At the PBE level, a 2D sheet of molybdenum trioxide (biaxial in-plane strain ε = +2.25%) shows a directional harmonic mean hole mass ⟨1/m_h*⟩⁻¹ of 1.331 m_e, an E_strained − E_unstrained of 6.971 meV per atom and a mean normal membrane stress (tension positive) of 2.630 N/m.
At the PBE+D3(BJ) level, AlB7N8 in Fmm2 (at 0.5 GPa) (remark: doubtful) shows a directional harmonic mean hole mass ⟨1/m_h*⟩⁻¹ of 1.294 m_e.
At the PBEsol level, YAl7N8 in Cmmm shows a directional harmonic mean hole mass ⟨1/m_h*⟩⁻¹ of 0.556 m_e.
At the r2SCAN level, Ga₅AlP₄As₂ in Cm shows a directional harmonic mean hole mass ⟨1/m_h*⟩⁻¹ of 0.220 m_e.